Computed values

compound	symmetry	system	method	remark	result
VMnGa	I4mm	-0.75% uniaxial strain along [001]	LAK	-	volume 13 Å³/atom
CdAlSbO	Cm	-	HISS	-	theoretical band gap 0.0 eV
ThNF	R-3m	+2.25% biaxial strain in the (0001) plane, other dimensions held	HSE06	without LO-TO splitting	top optical phonon 581 cm-1
InGa5NPBi4	Pmm2	-	optB88-vdW	-	density of states within about 0.4 eV of the Fermi level 0.151 states/eV per atom
V<sub>2</sub>In	I4/mmm	+3% axial strain in the [001] direction	PET-OMat-S (machine-learned potential)	-	volume 17 Å³/atom
Ba2SrCaCd	P4/mmm	-	r2SCAN+SOC	-	energy of formation 0.0 eV/atom
D022 VNi<sub>3</sub>	-	+0.8% axial strain in the [001] direction	HSE06	-	lowest optical phonon at the zone centre (negative if imaginary) 199.2 cm⁻¹
Al<sub>3</sub>As<sub>2</sub>Bi	P3m1	-	LDA	-	energy of formation -0.2 eV/atom
Li<sub>2</sub>H<sub>6</sub>SO<sub>3</sub>	Amm2	-	AFQMC	-	cohesive energy 3.550 eV/atom
MgAs<sub>2</sub>	I4<sub>1</sub>22	-	SCAN	-	mean electron mass 0.16 m_e
ScAl<sub>2</sub>	P6/mmm	-	HSE06	-	density of states within about 0.2 eV of the Fermi level 0.307 states/eV per atom; mean Fermi velocity 6.966 10⁵ m/s
Sc<sub>3</sub>O	P6<sub>3</sub>/mcm	-	r2SCAN	-	volume 18 Å³/atom
Mg<sub>2</sub>AuCu<sub>3</sub>	R-3m	-	LDA	-	density of states within about 0.2 eV of the Fermi level 0.426 states/eV per atom
Be<sub>4</sub>Br<sub>6</sub>ICl	P1	-	LAK	doubtful: it includes the strain energy of another functional's geometry	energy of formation -1.2 eV/atom
Mg<sub>2</sub>YPd<sub>2</sub>	I4/mmm	-	r2SCAN	-	energy of formation -0.6 eV/atom
Y<sub>2</sub>PtP	Amm2	-	HSE06	-	energy of formation -1.5 eV/atom
Pt<sub>3</sub>SiGe	Cmcm	-	WC	doubtful: it includes the strain energy of another functional's geometry	energy of mixing from Pt3Ge2 and Pt3Si2 in the Cmcm structure -13.43 meV/atom
ScMnAsO	P4/nmm	-	HSE06	-	net moment 1.2 μB/atom
Li<sub>4</sub>H<sub>2</sub>O<sub>2</sub>BrCl	Pm	-	r2SCAN+D3(BJ)-ATM	doubtful	hole mass (harmonic mean over directions) 0.701 m_e
MgInAlO4	R3m	-	TASK	-	mean electron mass 0.39 m_e
In<sub>2</sub>Sb<sub>2</sub>S<sub>3</sub>Se<sub>3</sub>	R3m	+2% isotropic strain within the (0001) plane	DSH	-	theoretical band gap 1.3 eV
ScZn<sub>2</sub>BiO<sub>6</sub>	R3	-	r2SCAN+D3(BJ)-ATM	without LO-TO splitting	top optical phonon 648 cm-1
TaCo2B2	I4/mmm	-1.5% biaxial strain in the (110) plane	r2SCAN	-	lowest optical phonon at the zone centre (negative if imaginary) 160.9 cm⁻¹
ScFeGa5	P4/mmm	-	HSE06	-	lowest optical phonon at the zone centre (negative if imaginary) 96.40 cm⁻¹